Computed values

Q: What does r²SCAN give for hexagonal Ba<sub>3</sub>Hf<sub>3</sub>O<sub>6</sub>(BO<sub>3</sub>)<sub>2</sub> (space group P-62m, #189)?
A: The computed bandgap is 4.27 eV.